DFT results

Formula & Space group & System & Theory & Remark & Surface energy [J/m2] \\
\hline
ordered In0.25Ga0.75P & P3m1 & (11-20) slab, 7.9 Å film & DFT (r2SCAN) & doubtful: it includes the strain energy of another functional's geometry & 0.68 \\
CoZn & P-6m2 & (11-20) surface, 3.8 Å film & DFT (PBEsol) & - & 1.86 \\
MgPbSSe & R3m & (11-20) slab, 8.1 Å film & PET-OMat-S (machine-learned potential) & - & 0.29 \\
wurtzite BP & P63mc & (10-10) slab, 5.5 Å film & DFT-LDA & doubtful: it includes the strain energy of another functional's geometry & 1.70 \\
YZnPO & R-3m & (11-20) slab, 3.8 Å film & MACE-MPA-0 (machine-learned potential) & - & 0.87 \\
W3Mo4 & C2/m & (0 0 1) slab, 5.2 Å film & DFT (PBE) & - & 3.19 \\
akimotoite (MgSiO3) & - & (0001) slab, 4.6 Å film & SevenNet-l3i5 (machine-learned potential) & - & 1.00 \\
TaNbAsP & Imm2 & (010) surface, 6.8 Å film & PET-OMat-S (machine-learned potential) & - & 2.38 \\